Computed values

The Hg_Tl defect (6-fold site) in Nb2Tl5S4Cl9 [Immm, #71] (1 out of 10) was studied in LDA (remark: doubtful: it includes the strain energy of another functional's geometry), where its substitutional energy equals 2.28 eV.
Within HSE12s, the (001) Y5SnS4 surface [I4/m, #87] (t_film = 11.2 Å) (remark: doubtful: it includes the strain energy of another functional's geometry) is found to have a γ_surf of 0.51 J/m2.
The I_Te defect in ZrInTe [P4/nmm, #129] (1 out of 8) was studied in LDA, where its DOS near EF (about ±0.4 eV) equals 0.528 states/eV per atom.
A sheet of Pt2Se3Te [C2/m] (1 layer) was studied in LDA, where its electron affinity equals 4.43 eV.
The La_Sc defect (site 2 of 2) in Y3ScO6 [R-3, #148] (1 out of 4) was studied in HSE06, where its theoretical maximum bandgap in the neighbourhood of the Fermi energy equals 5.882 eV and its theoretical ε(lowest unoccupied) − ε(highest occupied) equals 5.882 eV.
Within HSE06, the (10-10) LaRuZn surface [P-62m, #189] (t_film = 12.0 Å) (remark: doubtful: it includes the strain energy of another functional's geometry) is found to have a γ_surf of 1.04 J/m2.
Within r2SCAN+D3(BJ), a sheet of GeSeTe [Pmm2] (1 layer) is found to have a ΔEf of 0.01 eV/atom.
PtAuAg2 [C2/m, #12] was studied in LDA, where its DOS near EF (about ±0.2 eV) equals 0.386 states/eV per atom and its mean Fermi speed equals 7.926 10⁵ m/s.